oxygen vacancy near the a-HfO2/a-InGaZn4O7 interface, 0.6 Å into the amorphous InGaZn4O7 from interface 1, at a site bonded to 1 Ga + 1 Hf + 1 Zn / r2SCAN (remark: one site in one model; one charge is only metastable; the glass itself may hold the carrier; a nearby site is lower; a lower state of another sort isn't counted; includes a wider rearrangement of the stack; not converged with the cell's size; a lower structure may be missing; the same calculation in HSE06 missed its lab check) / (+2/0) charge transition level above the VBM of amorphous InGaZn4O7 1.98 eV